Simulation summary

At the rev-vdW-DF2 level, the reaction Mo((CH3)3CNH)(NH2)* → Mo((CH3)3CNH)(NH)* + H* on Mo/N-terminated β-Mo2N(001) (remark: this method missed its lab check; the program warned about an electronic state) shows an Ea from the adsorbed reactant of 1.17 eV.
At the DFT-r2SCAN level, a Zn atom (bonded to 5 O; 3.64 Å from the defect) at an O vacancy holding two H (charge 0; as two H on metals; the missing O was bonded to 3 In and 1 Zn; nearest metals In at 2.1 Å, In at 2.3 Å, Zn at 2.3 Å, In at 2.4 Å and Zn at 2.9 Å) in amorphous InGaZnO4 (remark: not checked against measurements; a learned potential made the glass; includes a lasting rearrangement of the glass; with the core hole its sign may differ) shows an initial-state ΔBE(Zn 1s) vs. the Zn mean in the defect-free film of 0.19 eV and a Zn 1s binding energy shift without final-state effects, relative to the same atom in the absence of the defect of 0.03 eV.